First-principles data

| Crystal | Functional | Remark | Migration energy of the substitutional cobalt–rhodium vacancy complex [eV] |
|---|---|---|---|
| Co diffusion in bulk fcc Rh | r²SCAN | this method missed its lab check | 1.65 |